Calculated properties

unsupported 8-cation-layer HfO2 (110) slab cleaved from the tetragonal P42/nmc phase, hkl relative to a 3.6 Å × 3.6 Å × 5.2 Å cell, unpassivated; r2SCAN+rVV10 (remark: not checked against measurements; it may have no barrier to the lower form; only metastable); surface stress σ_s parallel to the 5.04 Å side of the cell (+ tensile, − compressive) 3.33 N/m; in-plane surface stress normal to the 5.04 Å lattice vector (positive = tensile) 6.49 N/m; magnitude of the shear component of the surface stress along the 5.04 Å axis 0.04 N/m